{"formula": "ScCuGe", "sg": "P-6m2", "xc": "r2SCAN", "E_form [eV per atom]": -0.65}
{"formula": "LiNiPtGa4", "sg": "P4/mmm", "xc": "PBE", "mean atomic volume [Å3/atom]": 14.9}
{"formula": "NaLi3Zn2O4", "sg": "C2", "xc": "r2SCAN", "E_form [eV per atom]": -1.75}
{"formula": "Pb2WO5", "sg": "I4mm", "xc": "PBE", "net magnetic moment μ [μ_B/atom]": 0.00}